{"formula": "CaTiO2Te", "sg": "P3m1", "case": "+4.5% [0001]/[1-100] shear strain", "xc": "PBE", "average nearest-neighbor distance [Å]": 2.214, "shortest bond length from O to its first coordination sphere [Å]": 1.906, "distance from O to its farthest first-shell neighbor [Å]": 2.689}